Calculated properties

Crystal	Symmetry	Functional	Remark	E_mix (ref. CaMoO4 and MgMoO4, both P4/nbm) [meV/atom]
Mo2MgCaO8	P422, tetragonal	LDA	doubtful: it includes the strain energy of another functional's geometry	17.83